According to HSEsol, a neutral Sr vacancy in Ba2SrNBi (space group P4/mmm) (30-atom cell) has a highest spin moment of any atom of 0.383 Bohr magnetons.
According to HSE, a selenium substitutional on bromine (Se_{Br}) (next to 1 Ca and 2 Pb) in a sheet of Ca2PbBr6 (1 in 18) has a length of lattice vector a of 4.313 Å, a b-axis length of 22.65 Å, a thickness t measured between outermost atomic centres of 3.270 Å, an average distance from the impurity site to the 3 nearest atoms of 2.936 Å and a change in the in-plane area per atom of -0.755 %.
According to PET-MAD-S 1.6 (machine-learned potential), rhombohedral Sc2BiTe (space group R-3m) has a lowest Γ-point phonon frequency excluding acoustic modes (imaginary reported as negative) of 95.45 1/cm.
According to r2SCAN+SOC, a silicon substitutional on tin (Si_{Sn}) in A15 Ta3Sn (1 in 8) has a DOS within ~0.4 eV of E_F of 0.899 states/eV per atom.
According to HISS, a (10-10)-oriented surface of hexagonal Zr6PdSe2 (space group P-62m) (12.9 Å film) has a DOS within ~0.2 eV of E_F of 0.651 states/eV per atom.
At the HSE06+D3(BJ) level, an ultrathin sheet of monoclinic ordered W0.4Mo0.6Se2 (space group Cm) (1 layer) shows a computed energy band gap of 1.93 eV. In experiments on bulk W0.4Mo0.6Se2 (alloy, P63/mmc), the smallest direct gap is 1.55 eV (single crystal, 300 K, A exciton transition energy, exciton binding not added, piezoreflectance).
At the r2SCAN+SOC level, substitutional magnesium (Mg_{Ag}) (site 1 of 2) in 4H-Ag (space group P6_3/mmc) (1 in 48) (remark: doubtful: it includes the strain energy of another functional's geometry) shows a substitutional energy of -0.42 eV.
At the PBEsol+DMFT level, a gallium substitutional on germanium (Ga_{Ge}) (next to 4 Ni, 4 Pd and 1 Ti) in tetragonal TiPdNi2Ge2 (space group P4mm) (1 in 8) shows a largest paramagnetic-state d-shell local moment at long times of 0.339 Bohr magnetons and a maximum short-time (τ = 0) d-shell moment of 1.652 Bohr magnetons.
According to AM05, tetragonal ordered In0.5Ga0.5S (space group I4/mcm) (remark: doubtful: the average over energy may be far from the value at the Fermi level itself, and can even change the other way) has a DOS within ~0.4 eV of E_F of 0.112 states/eV per atom.
At the MACE-MPA-0 (machine-learned potential) level, a copper substitutional on silicon (Cu_{Si}) in tetragonal La4Si2Sb (space group I-42d) (1 in 8) shows a substitutional energy of 1.55 eV.
At the r2SCAN+SOC level, a (100)-oriented surface of monoclinic NbW4 (space group C2/m) (13.0 Å film) (remark: doubtful: it includes the strain energy of another functional's geometry) shows a specific surface energy of 3.78 J m⁻².
At the HSE level, a (100)-oriented surface of tetragonal FeCoPt (space group I4mm) (5.3 Å film) (remark: doubtful: it includes the strain energy of another functional's geometry) shows a specific surface energy of 1.70 J m⁻².
According to HISS, a (11-20)-oriented surface of trigonal CoNi3Cu2 (space group P3m1) (7.4 Å film) has a WF of 4.26 eV.
According to DD-r2SCANH, a tin substitutional on arsenic (Sn_{As}) in monoclinic SrZrAs2O8 (space group C2/m) (1 in 6) (remark: doubtful) has a computed widest gap in the density of states around E_F of 4.697 eV.
According to r²SCAN, a neutral silver vacancy (V_{Ag}) in cubic Cs2LuAgCl6 (space group Fm-3m) (40-atom cell) has a cell spin magnetic moment of 1 Bohr magnetons and a highest spin moment of any atom of 0.144 Bohr magnetons.
At the WC level, Ti6Co2NiPd3 (space group Cmmm) (remark: doubtful: it includes the strain energy of another functional's geometry) shows a mixing enthalpy with respect to P4/mmm Ti2CoPd and P4/mmm Ti2NiPd of 1.103 meV per atom.
According to N12, a neutral molybdenum self-interstitial (Mo_{i}) in hexagonal Ta2Nb2MoP5 (space group P-6m2) (30-atom cell) has a DOS within ~0.4 eV of E_F of 0.433 states/eV per atom.
According to mBEEF, a neutral Zn interstitial in Mg3Cd3Zn2S8 (space group P-4) (32-atom cell) has a computed widest gap in the density of states around E_F of 1.355 eV and a computed HOMO-LUMO gap of 0.948 eV.
According to GGA-PBEsol, a (010) film of TiNiCu2 (about 8 Å thick (on the ordered crystal's own axes), with Pt for the outermost Cu) (remark: doubtful: the cells may differ in a second way, such as a distortion that only some of them made, so their differences needn't come from the stated change) has a DOS within ~0.2 eV of E_F of 0.743 states/eV per atom.
At the r²SCAN level, monoclinic Ag2CdSnTeS2Se (space group Cm) (remark: doubtful: the gap is so narrow that the bands may be inverted) shows a directionally averaged hole effective mass (harmonic mean) of 0.138 mₑ.
According to r²SCAN, a (10-10)-oriented surface of hexagonal Y3CuAl5 (space group P-62m) (12.0 Å film) (remark: doubtful) has a DOS within ~0.2 eV of E_F of 0.444 states/eV per atom.
At the HSE level, a (110)-oriented surface of cubic ZrAu2Ga (space group Fm-3m) (9.3 Å film) (remark: doubtful: it includes the strain energy of another functional's geometry) shows a specific surface energy of 1.17 J m⁻².
At the HSEsol level, a (001)-oriented surface of orthorhombic SrMgSn (space group Pnma) (17.5 Å film) shows an electron affinity χ of 2.13 eV.
According to PET-OMat-S (machine-learned potential), the (100) surface of La2Ni2Sn (space group P4/mbm) (7.5 Å film) has a specific surface energy of 0.93 J m⁻².
At the r2SCAN+rVV10 level, a (010)-oriented surface of orthorhombic TiW2AgAl5 (space group Fmm2) (20.2 Å film) shows a WF of 4.52 eV.
At the GGA-PBEsol level, monoclinic Ta2PtGe2 (space group C2/m) shows a DOS within ~0.4 eV of E_F of 0.367 states/eV per atom, a G_VRH of 41.78 GPa, a polycrystalline Young's modulus (Hill) of 116.7 GPa, a max. Γ phonon freq. (computed cell) of 284.5 1/cm, a Poisson's ratio ν_H in the Hill approximation of 0.397 and a polycrystalline longitudinal sound velocity of 4.131 km/s.
At the vdW-DF-cx level, triclinic Mg6InBi5 (space group P-1) shows a DOS within ~0.4 eV of E_F of 0.364 states/eV per atom.
According to r2SCAN+rVV10, an antimony substitutional on germanium (Sb_{Ge}) in monoclinic KGeH3 (space group P2_1/m) (1 in 6) has a cell spin magnetic moment of 1 Bohr magnetons and a highest spin moment of any atom of 0.203 Bohr magnetons.
At the PET-MAD-S 1.6 (machine-learned potential) level, a neutral Bi interstitial in ikunolite (Bi4S3) (space group R-3m) (28-atom cell, Bi-rich) (remark: doubtful: it includes the strain energy of another functional's geometry) shows a formation enthalpy of 2.11 eV.
According to r²SCAN, neutral antisite bismuth on the platinum sublattice (Bi_{Pt}) (11-fold site) in tetragonal Pt5SiBi (space group P4/mmm) (28-atom cell, from the pure elements) has a formation enthalpy of 2.34 eV.
According to HSE, a (101)-oriented surface of tetragonal Ni5Cu (space group P4/mmm) (9.6 Å film) has a magnetic moment of 0.69 Bohr magnetons per atom.
According to AM05, Hf2RuRh (space group Fm-3m) has a DOS within ~0.4 eV of E_F of 0.740 states/eV per atom.